At the harmonic transition-state theory on rev-vdW-DF2 level, the reaction TiCpCl3* + SiI3* → TiCpCl2* + SiClI3* on Si-terminated C49-TiSi2(021) (axes a < c < b) (remark: this method missed its lab check on barriers; the surface itself rearranges; only an estimate, as no saddle converged; further bonds break past the saddle) shows a log10 of the reverse rate constant in s⁻¹ at 300 °C, per site at unit coverages of 6.4.

According to harmonic transition-state theory on RPBE//rev-vdW-DF2, the reaction Ru(cyclo[CH2CHCHCHCHCH])* → Ru* + cyclo[CH2CHCHCHCHCH]* on Al/Ru-terminated RuAl(110) (remark: DFT didn't follow the whole path; further bonds break past the saddle) has a log10 of the reverse rate constant in s⁻¹ at 300 °C, per site at unit coverages of 5.2.

At the harmonic transition-state theory on r²SCAN+rVV10//rev-vdW-DF2 level, the reaction ZrCp2Cl2* + SiCl3* → ZrCp2Cl* + SiCl4* on Si-terminated ZrSi2(021) (axes c < a < b) (remark: the same calculation in rev-vdW-DF2 missed its lab check on barriers; a lower minimum than the products' lies just after the saddle) shows a log10 of the reverse rate constant in s⁻¹ at 300 °C, per site at unit coverages of 12.7.

At the harmonic transition-state theory on r²SCAN+rVV10//rev-vdW-DF2 level, the reaction HCOOH* → COOH* + H* on Mo(321) precovered with 10.8 F per nm² (1.11 nm² cell) (remark: the same calculation in rev-vdW-DF2 missed its lab check on clean surfaces' barriers; the layer rearranges into a higher form than its reference, and a lower one may exist) shows a log10 of the reverse rate constant in s⁻¹ at 300 °C, per site at unit coverages of 6.8.

According to harmonic transition-state theory on rev-vdW-DF2, the reaction AlH(CH3)2* → Al(CH3)2* + H* on Al-terminated θ-CuAl2(001) precovered with 2.2 dmap per nm² (1.83 nm² cell, dmap: 1-dimethylamino-2-propoxide) (remark: this method missed its lab check on clean surfaces' barriers; the surface itself rearranges) has a log10 of the reverse rate constant in s⁻¹ at 300 °C, per site at unit coverages of 10.2 and a log₁₀ of the reaction probability per gas-surface collision at 300 °C, without blocking by the layer of 0.0.

At the harmonic transition-state theory on rev-vdW-DF2 level, the surface reaction Mo(NH3)P(PF3)2(ads) → MoP(PF3)2(ads) + NH3(ads) on Mo/N-terminated β-Mo2N(001) (remark: this method missed its lab check on barriers; the program warned about an electronic state) shows a log10 of the reverse rate constant in s⁻¹ at 300 °C, per site at unit coverages of 5.7.

According to harmonic transition-state theory on RPBE//rev-vdW-DF2, the reaction Si3H8* → SiH3SiH2* + SiH3* on Ni-terminated δ-Ni2Si(100) (axes b < a < c) precovered with 2.9 CH2CHCH2 per nm² (slab cell with a surface area of 1.05 nm²) (remark: the layer rearranges into a higher form than its reference, and a lower one may exist; an adsorbate has partly split) has a log10 of the reverse rate constant in s⁻¹ at 300 °C, per site at unit coverages of 0.7.

According to harmonic transition-state theory on rev-vdW-DF2, the splitting of adsorbed Ru(chd)(CO)3 into adsorbed Ru(CO)3 plus adsorbed chd on ruthenium (0001) (chd: 1,3-cyclohexadiene) (remark: this method missed its lab check on barriers; a ligand is bound by another atom than usual; only an estimate, as no saddle converged) has a log10 of the reverse rate constant in s⁻¹ at 300 °C, per site at unit coverages of -6.1.

At the harmonic transition-state theory on RPBE//rev-vdW-DF2 level, the reaction SiH3Cl* → SiH2Cl* + H* on Si-terminated Mo3Si(110) precovered with 7.4 Br per nm² (1.35 nm² cell) (remark: the layer rearranges into a higher form than its reference, and a lower one may exist) shows a log10 of the reverse rate constant in s⁻¹ at 300 °C, per site at unit coverages of 8.5 and a log₁₀ of the reaction probability per gas-surface collision at 300 °C, without blocking by the layer of -20.8.

At the harmonic transition-state theory on rev-vdW-DF2 level, CoCl2* + Si* → CoCl* + SiCl* on Si-terminated CoSi2(111) with a Si precoverage of 16.1 per nm² (slab cell with a surface area of 1.12 nm²) (remark: this method missed its lab check on clean surfaces' barriers; the barrier may be too low, as DFT didn't follow the whole path; DFT didn't follow the whole path) shows a log10 of the reverse rate constant in s⁻¹ at 300 °C, per site at unit coverages of 9.9.

According to harmonic transition-state theory on r²SCAN+rVV10//rev-vdW-DF2, the reaction Al(CH3CH(CH2)CH3)2(EtCp)* → Al(CH3CH(CH2)CH3)(EtCp)* + CH3CH(CH2)CH3* on Al-terminated NiAl(100) (remark: the same calculation in rev-vdW-DF2 missed its lab check on barriers; an adsorbate's ring lies on the surface, and has nearly left its metal; no saddle was found on the path) has a log10 of the reverse rate constant in s⁻¹ at 300 °C, per site at unit coverages of 7.2.

At the harmonic transition-state theory on rev-vdW-DF2 level, the reaction WCl6* + Si* → WCl5* + SiCl* on Si-terminated tetragonal WSi2(112) precovered with 14.5 Si per nm² (1.24 nm² cell) (remark: this method missed its lab check on clean surfaces' barriers; the surface itself rearranges; the layer rearranges into a lower form than its reference; the search may have missed a lower arrangement of the layer) shows a log10 of the reverse rate constant in s⁻¹ at 300 °C, per site at unit coverages of -8.4.